{"formula": "trigonal AgCuCl2", "sg": "P3m1", "case": "(11-20) face, 7.9 Å thick layer", "xc": "DFT-PBE", "ionization energy [eV]": 5.4}